Computed values

- NH₂- and NH-covered beta-phase Si₃N₄(101̄0) (4.5 and 4.5 per nm², respectively), surface N atom (bonded to 2 H and Si, and to Si of the adsorbate; donating an H bond to N; level with the adsorbate-free surface's top heavy atom; one of 2 alike) beside intact adsorbed SiCl4, θ = 0.76 nm⁻²: r²SCAN+rVV10 shortest bond length N-H 1.02 Å, longest bond length N-H 1.03 Å, bond length N-Si 1.80 Å, bond length N-Si (to the adsorbate) 1.93 Å, hydrogen-bond length from H to its acceptor (donated to N) 2.04 Å
- hydroxyl-covered monoclinic HfO₂(1̄11) with OH densities of 2.3 nm⁻² (terminal) and 2.3 nm⁻² (bridging), N atom (bonded to 2 H and C, and to Hf of the surface; donating an H bond to O) of intact adsorbed tBuNH2, θ = 0.76 nm⁻²: r²SCAN+rVV10 shortest bond length N-H 1.02 Å, longest bond length N-H 1.03 Å, bond length N-C 1.50 Å, bond length N-Hf (to the surface) 2.41 Å, hydrogen-bond length from H to its acceptor (donated to O) 1.88 Å, height above the adsorbate-free surface's top heavy atom 0.5 Å
- Ta(110) (clean surface), N atom (in NH2; bonded to 2 H, and to 3 Ta of the surface) of the adsorbed product of the step NH3 → NH2* + H* (NH3 dissociates at a bond to H), θ = 0.81 nm⁻²: r²SCAN+rVV10 (remark: the product may have lower forms) shortest bond length N-H 1.02 Å, longest bond length N-H 1.04 Å, shortest bond length N-Ta (to the surface) 2.20 Å, longest bond length N-Ta (to the surface) 2.45 Å, height above the adsorbate-free surface's top heavy atom 1.5 Å